| crystal | symmetry | case | method | remark | result |
|---|---|---|---|---|---|
| Pt3PdZn2Si4 | C2 | - | DFT (r2SCAN) | - | atomic volume 16.0 Å³/atom |
| Al2ZnSe3Te | P1 | - | DD-r2SCANH | - | calculated band-gap energy 3.25 eV |
| Sc2SbAsO6 | R3m | ε_biax = +0.8% in the (10-10) plane | hybrid DFT (HSE06) | - | calculated minimum vertical band gap 5.248 eV; E_strain 0.763 meV atom⁻¹; mean in-plane stress σ_∥ (positive = tensile) 1.037 GPa |
| AuCrS2 | R-3m | +2% biaxial strain in the (10-10) plane | r2SCAN+rVV10 | - | calculated band-gap energy 1.03 eV |
| GaAu2Sb | R3m | - | rev-vdW-DF2 | - | near-Fermi-level density of states (DOS, window half-width ≈ 0.2 eV) 0.362 states/eV per atom; average electron speed at the Fermi level 9.913 10⁵ m/s |
| ordered ZnSn0.5Ge0.5Bi2 | I-4 | - | DFT (PBEsol) | - | lowest ω_opt(Γ) (< 0 if imaginary) 25.29 cm⁻¹ |
| NiCuAg8 | Cmmm | ε_biax = -1.5% in the (001) plane | PET-OMAD-S (machine-learned potential) | without LO-TO splitting | ω_max(Γ) 215 cm⁻¹ |
| Mg2Ge2PSb3 | C2 | - | DFT (r2SCAN) | - | E_f -0.18 eV per atom |
| Co2CaSiSb | I4mm | - | BEEF-vdW | - | E_f -0.42 eV per atom |
| antiperovskite SnSr3O | - | ε_biax = +2.4% in the (001) plane | MACE-MPA-0 (machine-learned potential) | - | lowest ω_opt(Γ) (< 0 if imaginary) 64.99 cm⁻¹ |
| W3Cu2 | I4/mmm | - | DFT (PBEsol) | - | E_f 0.32 eV per atom |
| SrClI | P4/nmm | lattice fixed to that of SrBrI | PBEsol+SOC | - | calculated minimum vertical band gap 3.266 eV |